Simulation summary

When the reaction C2H2(g) → C2H2* (addition to dangling bonds; one C atom bonds to each site) at the two atoms of one dimer (bare Ge and bare Ge) on 2×1 reconstruction of the clean Ge(001) surface (surface supercell of 2.56 nm²) is calculated with transition-state theory on RPBE//r2SCAN+rVV10 (remark: r2SCAN+rVV10 missed its lab check on barriers), the decadic logarithm of the rate per available site in 1/s, from the gas phase over the barrier, at 1 Torr and 300 °C is 0.6, the decadic logarithm of the rate per available site in 1/s, from the gas phase over the barrier, at 1 Torr and 400 °C is 0.9 and the decadic logarithm of the rate per available site in 1/s, from the gas phase over the barrier, at 1 Torr and 500 °C is 1.2. We ran transition-state theory on r2SCAN+rVV10 on the etch step (*O)2SiF2 + CH3F(g) → (*O)SiF3 + *OCH3 (CH3F breaking the Si-O back bond; once the site has reacted with 1 HF) on (101) surface of α-cristobalite SiO₂ with a single-silanol density of 4.9 nm⁻² (in-plane cell area of 1.63 nm²) (remark: this method missed its lab check on barriers) and found that its log base 10 of the number of barrier crossings per second per open site from the gas at 25 °C and 1 Torr is -33.4, its log base 10 of the number of barrier crossings per second per open site from the gas at 250 °C and 1 Torr is -18.3, its log base 10 of the number of barrier crossings per second per open site from the gas at 600 °C and 1 Torr is -10.0, its log10 of the rate constant in s⁻¹ for passage from the adsorbed state through the TS at 25 °C is -30.6, its log10 of the rate constant in s⁻¹ for passage from the adsorbed state through the TS at 250 °C is -12.6 and its log10 of the rate constant in s⁻¹ for passage from the adsorbed state through the TS at 600 °C is -3.0. When the reaction Si3H8(g) + H* → SiH3* + Si2H6(g) (exchange with a surface group; the molecule's Si atom gives one of its own H atoms to the leaving group, and takes the surface's) at a surface Si atom on H-covered Si(001)-2×1, strained by +3.0% in its plane (surface supercell of 2.51 nm²) is calculated with transition-state theory on rev-vdW-DF2//r2SCAN+rVV10 (remark: not checked against measurements), the decadic logarithm of the rate per available site in 1/s, from the gas phase over the barrier, at 1 Torr and 400 °C is -9.0, the decadic logarithm of the rate per available site in 1/s, from the gas phase over the barrier, at 1 Torr and 600 °C is -6.7, the decadic logarithm of the rate per available site in 1/s, from the gas phase over the barrier, at 1 Torr and 800 °C is -5.1, the decadic logarithm of the rate per available site in 1/s, from the gas phase over the barrier, at 1 Torr and 1000 °C is -4.1, the common logarithm of the rate constant in s⁻¹ for the adsorbed reactant to cross the barrier at 400 °C is -0.4 and the common logarithm of the rate constant in s⁻¹ for the adsorbed reactant to cross the barrier at 600 °C is 2.6. We ran transition-state theory on r2SCAN+rVV10 on the reaction Zn(CH3)2(g) → ZnCH3* + CH3* (dissociative adsorption; ZnCH3 goes to the P atom and CH3 to the In atom) at two bonded surface atoms (bare In and bare P) on bare InP(110) surface (surface supercell of 1.47 nm²) (remark: this method missed its lab check on barriers) and found that its decadic logarithm of the rate per available site in 1/s, from the gas phase over the barrier, at 1 Torr and 700 °C is 4.4, its common logarithm of the rate constant in s⁻¹ for the adsorbed reactant to cross the barrier at 400 °C is 9.6, its common logarithm of the rate constant in s⁻¹ for the adsorbed reactant to cross the barrier at 550 °C is 10.2 and its common logarithm of the rate constant in s⁻¹ for the adsorbed reactant to cross the barrier at 700 °C is 10.6. When the reaction O-H* + MoO2Cl2 → O-MoO2Cl* + HCl (first ligand exchange) on 4H-SiC(0001), with one OH on each top Si atom (surface supercell of 0.98 nm²) is calculated with transition-state theory on r2SCAN+rVV10 (remark: this method missed its lab check on barriers; a higher saddle may lie on the way; on the hexagonally stacked one of this polytype's two terraces), the decadic logarithm of the rate per available site in 1/s, from the gas phase over the barrier, at 1 Torr and 100 °C is -4.0, the decadic logarithm of the rate per available site in 1/s, from the gas phase over the barrier, at 1 Torr and 200 °C is -3.4, the decadic logarithm of the rate per available site in 1/s, from the gas phase over the barrier, at 1 Torr and 300 °C is -3.0, the decadic logarithm of the rate per available site in 1/s, from the gas phase over the barrier, at 1 Torr and 400 °C is -2.6, the common logarithm of the rate constant in s⁻¹ for the adsorbed reactant to cross the barrier at 100 °C is 2.4 and the common logarithm of the rate constant in s⁻¹ for the adsorbed reactant to cross the barrier at 200 °C is 4.1. We ran transition-state theory on HSE06-D3(BJ)//r2SCAN+rVV10 on the etch step (*Ge)GeCl3 + Cl(g) → *Ge• + GeCl4(g) (Cl• breaking the last Ge-Ge back bond; once the site has reacted with 2 Cl2) on Si₀.₅Ge₀.₅(100)-2×1 capped with one Cl per dimer atom (initial bond lengths of one Ge at the site: Ge–Cl 2.17, 2.17 and 2.18 Å, Ge–Ge 2.57 Å, 1.22 nm² surface cell) (remark: this method missed its lab check on barriers; a lower path may exist; includes the strain of a crowded layer; one random arrangement of the alloy; semilocal DFT tends to lower or remove radicals' barriers; without the halogen atom's spin-orbit coupling) and found that its log10 of the rate in s⁻¹ at which a free site reacts over the barrier with the gas at 1 Torr, 25 °C is 1.1, its log10 of the rate in s⁻¹ at which a free site reacts over the barrier with the gas at 1 Torr, 250 °C is 2.4 and its log10 of the rate in s⁻¹ at which a free site reacts over the barrier with the gas at 1 Torr, 600 °C is 3.2. When the reaction N-AlMe2* + N → N-AlMe(CH2)* + NH (hydrogen abstraction by a radical; following N-H* + AlMe3 → N-AlMe2* + CH4; the grafted Al is bonded to one N and one NH2 of the surface) on AlN(101̄0) surface with one NH₂ bonded to each topmost Al atom and one H to each topmost N atom (simulation cell of area 0.93 nm²) is calculated with transition-state theory on rev-vdW-DF2//r2SCAN+rVV10 (remark: not checked against measurements), the decadic logarithm of the rate of passage over the barrier (s⁻¹ per empty site) starting from gas at 1 Torr and 100 °C is 0.4, the decadic logarithm of the rate of passage over the barrier (s⁻¹ per empty site) starting from gas at 1 Torr and 200 °C is 1.4, the decadic logarithm of the rate of passage over the barrier (s⁻¹ per empty site) starting from gas at 1 Torr and 300 °C is 2.0, the decadic logarithm of the rate of passage over the barrier (s⁻¹ per empty site) starting from gas at 1 Torr and 400 °C is 2.5 and the lg(k/s⁻¹) for passage over the barrier from the adsorbed state at 100 °C is 6.3. We ran transition-state theory on rev-vdW-DF2//r2SCAN+rVV10 on the reaction SiH4(g) → SiH3* + H* (dissociative adsorption) at the two atoms of one dimer (bare Si and bare Si) on clean Si(001)-2×1, with one As atom in the nearest like top site that isn't bonded to the site (2.36 nm² cell) (remark: r2SCAN+rVV10 missed its lab check on barriers) and found that its decadic logarithm of the rate per available site in 1/s, from the gas phase over the barrier, at 1 Torr and 400 °C is 2.5, its decadic logarithm of the rate per available site in 1/s, from the gas phase over the barrier, at 1 Torr and 600 °C is 2.6, its decadic logarithm of the rate per available site in 1/s, from the gas phase over the barrier, at 1 Torr and 800 °C is 2.7, its decadic logarithm of the rate per available site in 1/s, from the gas phase over the barrier, at 1 Torr and 1000 °C is 2.9, its common logarithm of the rate constant in s⁻¹ for the adsorbed reactant to cross the barrier at 400 °C is 9.4 and its common logarithm of the rate constant in s⁻¹ for the adsorbed reactant to cross the barrier at 600 °C is 10.0. When the reaction N-Hf(NH2)(NEtMe)2* + NH3 → N-Hf(NH2)2(NEtMe)* + HNEtMe (co-reactant's ligand exchange; following N-H* + Hf(NEtMe)4 → N-Hf(NEtMe)3* + HNEtMe and then N-Hf(NEtMe)3* + NH3 → N-Hf(NH2)(NEtMe)2* + HNEtMe; the grafted Hf is bonded to one NH and one NH2 of the surface) on β-Si₃N₄(0001) with 6.0 surface NH₂ and 6.0 surface NH species per square nanometre (surface supercell of 1.50 nm²) is calculated with transition-state theory on r2SCAN+rVV10 (remark: this method missed its lab check on barriers; the products lie above the transition state), the decadic logarithm of the rate per available site in 1/s, from the gas phase over the barrier, at 1 Torr and 100 °C is -1.0, the decadic logarithm of the rate per available site in 1/s, from the gas phase over the barrier, at 1 Torr and 200 °C is -0.4, the decadic logarithm of the rate per available site in 1/s, from the gas phase over the barrier, at 1 Torr and 300 °C is 0.1, the decadic logarithm of the rate per available site in 1/s, from the gas phase over the barrier, at 1 Torr and 400 °C is 0.4, the common logarithm of the rate constant in s⁻¹ for the adsorbed reactant to cross the barrier at 100 °C is 2.4 and the common logarithm of the rate constant in s⁻¹ for the adsorbed reactant to cross the barrier at 200 °C is 4.6.